Computed values

| crystal | space group | case | functional | result |
|---|---|---|---|---|
| In₄HgAs₄Se | R3m | +1.5% shear, axes [0001] and [1-100] | vdW-DF2 | E(ε) − E(0) 0.345 meV per atom; τ 0.226 GPa |
| Y-Ni-Ag compound Y₃Ni₂Ag₃ | P-62m | +2% (0001) biaxial strain, out-of-plane dimension fixed | DFT (r2SCAN) | E(ε) − E(0) 9.276 meV per atom; average in-plane normal stress (+ tensile, − compressive) 3.461 GPa |
| bcc Pb | - | under uniaxial strain of +0.5% in the [001] direction | PET-MAD-S 1.6 (machine-learned potential) | E(ε) − E(0) -0.050 meV per atom; applied uniaxial stress (σ > 0 for tension) -0.077 GPa |
| TaMo3 | Immm | -2% uniaxial strain along [001] | PET-OMAD-S (machine-learned potential) | E(ε) − E(0) 4.363 meV per atom; applied uniaxial stress (σ > 0 for tension) -4.401 GPa |
| Ti-Fe-In compound TiFe₄In | F-43m | (111) plane strained biaxially by +1.6% | MACE-MPA-0 (machine-learned potential) | E(ε) − E(0) 5.821 meV per atom; average in-plane normal stress (+ tensile, − compressive) 4.207 GPa |
| Ta-V-Rh compound TaV₅Rh₂ | P-4m2 | +2% (001) biaxial strain, out-of-plane dimension fixed | DFT (PBEsol) | E(ε) − E(0) 18.11 meV per atom; average in-plane normal stress (+ tensile, − compressive) 10.34 GPa |
| magnesium cadmium zinc telluride (Mg₂CdZnTe₄) | I-42m | +2% (001) biaxial strain, out-of-plane dimension fixed | PET-MAD-S 1.6+D3(BJ) (machine-learned potential) | E(ε) − E(0) 6.619 meV per atom; average in-plane normal stress (+ tensile, − compressive) 1.592 GPa |
| indium nitride (InN) | P4₂/mnm | (001) plane strained biaxially by -0.5% | DFT (PBEsol) | E(ε) − E(0) 0.540 meV per atom; average in-plane normal stress (+ tensile, − compressive) -0.801 GPa |
| barium cadmium sulfide (Ba₂CdS₃) | Pnma | +5.4% shear, axes [100] and [001] | DFT (r2SCAN) | E(ε) − E(0) 6.511 meV per atom; τ 1.346 GPa |
| zircon-type VScO₄ | I4₁/amd | (110) plane strained biaxially by -1.5% | DFT (r2SCAN) | E(ε) − E(0) 4.087 meV per atom; average in-plane normal stress (+ tensile, − compressive) -3.505 GPa |
| delafossite InCuO₂ | R-3m | +1.12% shear, axes [0001] and [11-20] | PBEsol+D3 | E(ε) − E(0) 0.050 meV per atom; τ 0.108 GPa |
| SiSSe | P21/c | +2% uniaxial strain along [001] | PET-OMAD-S+D3(BJ) (machine-learned potential) | E(ε) − E(0) 1.712 meV per atom; applied uniaxial stress (σ > 0 for tension) 1.188 GPa |